First-principles data

r2SCAN + Landauer transport gives H in an interstitial site of the Σ3 (111)[1-10] symmetric tilt boundary of CsCl-type NiAl (3.52 solute atoms per nm²) (remark: this method missed its lab check on pure metals' clean boundaries; may not be converged) an impurity-induced excess boundary resistance (resistance × area) of 0.030 fΩ m², a RA of 0.730 fΩ m², an electron reflection coefficient R (mean) of 44.1 % and a ballistic Landauer conductance per unit area of 0.6042 ×10¹⁵ S/m².
r2SCAN + Landauer transport predicts that Ag at the Σ3 (112)[1-10] CTB in BCC Mo (substituting for Mo, 8.22 solute atoms per nm²) (remark: this method missed its lab check on pure metals' clean boundaries; the solute changed the boundary's structure; may not be converged) has an impurity-induced excess boundary resistance (resistance × area) of 0.399 fΩ m², a RA of 1.06 fΩ m², an electron reflection coefficient R (mean) of 55.9 % and a ballistic Landauer conductance per unit area of 0.5279 ×10¹⁵ S/m².
r2SCAN + Landauer transport gives Al at the Σ3 (112) symmetric tilt boundary with a [1-10] tilt axis in fcc rhodium (substituting for Rh, 5.65 solute atoms per nm²) (remark: this method missed its lab check on pure metals' clean boundaries; may not be converged) an impurity-induced excess boundary resistance (resistance × area) of 0.218 fΩ m², a RA of 0.585 fΩ m², an electron reflection coefficient R (mean) of 57.5 % and a ballistic Landauer conductance per unit area of 0.9830 ×10¹⁵ S/m².
r2SCAN + Landauer transport predicts that Si at the Σ3 (112)[1-10] symmetric tilt grain boundary in fcc Cu (substituting for Cu, 3.19 solute atoms per nm²) (remark: this method missed its lab check on pure metals' clean boundaries; may not be converged) has an impurity-induced excess boundary resistance (resistance × area) of 0.142 fΩ m², a RA of 0.247 fΩ m², an electron reflection coefficient R (mean) of 21.8 % and a ballistic Landauer conductance per unit area of 0.8812 ×10¹⁵ S/m².
r2SCAN + Landauer transport predicts that Mg at the [1-10]-tilt Σ11 (113) symmetric grain boundary in fcc Ir (substituting for Ir, 8.16 solute atoms per nm²) (remark: this method missed its lab check on pure metals' clean boundaries; may not be converged) has an impurity-induced excess boundary resistance (resistance × area) of 0.655 fΩ m², a RA of 0.939 fΩ m², an electron reflection coefficient R (mean) of 65.7 % and a ballistic Landauer conductance per unit area of 0.6991 ×10¹⁵ S/m².
PBEsol + Landauer transport predicts that interstitial F at the (101)[010] symmetric tilt grain boundary in θ-CuAl2 (4.34 solute atoms per nm²) (remark: the same calculation in r2SCAN missed its lab check on pure metals' clean boundaries; a lower structure of the clean boundary exists; the solute changed the boundary's structure; may not be converged) has an impurity-induced excess boundary resistance (resistance × area) of 0.367 fΩ m², a RA of 1.00 fΩ m², an electron reflection coefficient R (mean) of 50.4 % and a ballistic Landauer conductance per unit area of 0.5018 ×10¹⁵ S/m².
r2SCAN + Landauer transport predicts that the Co-decorated (10-11)[1-210] symmetric tilt grain boundary in hcp Ru (substituting for Ru, 2.53 solute atoms per nm²) (remark: this method missed its lab check on pure metals' clean boundaries; what a magnetic solute adds depends strongly on the functional; the functionals differ on the solute's moment; may not be converged) has an impurity-induced excess boundary resistance (resistance × area) of 0.058 fΩ m², a RA of 0.343 fΩ m², an electron reflection coefficient R (mean) of 35.8 % and a ballistic Landauer conductance per unit area of 1.043 ×10¹⁵ S/m².
LAK + Landauer transport gives the S_Si substitutional defect at the (101) twin boundary of MnP-type NiSi (1.98 solute atoms per nm²) (remark: the same calculation in r2SCAN missed its lab check on pure metals' clean boundaries; a lower structure may exist; may not be converged) an impurity-induced excess boundary resistance (resistance × area) of -0.15 fΩ m², a RA of 1.60 fΩ m², an electron reflection coefficient R (mean) of 49.8 % and a ballistic Landauer conductance per unit area of 0.3107 ×10¹⁵ S/m².